{"formula": "monoclinic HfO2", "sg": "P21/c", "case": "Al on Hf's site next to Sn on Hf's site, charge 0, spin 1/2, about C1 symmetry, nucleus: O with 1 Sn at 2.04 Å and 2 Hf at 2.07 to 2.17 Å, 2.77 Å from the atom with the most spin", "xc": "r2SCAN on HSE06 geometries", "remark": "a lower, rearranged state exists", "e²qQ/h for ¹⁷O [MHz]": -3.68, "Voronoi spin population of the atom [electrons]": 0.045}
{"formula": "alpha-quartz SiO2", "sg": "P3221", "case": "C on O's site next to a vacancy of O, net spin 1 μB at charge +1 and 2 μB at charge 0", "xc": "HSE06", "remark": "the spin is unsure; a lower electronic state was found; the carrier changes its orbital on the way; such barriers missed their lab check, and real ones can be far lower", "Marcus barrier for electron capture in charge state +1 [eV]": 0.24, "Marcus-theory energy barrier to hole capture, initial charge 0 [eV]": 0.14}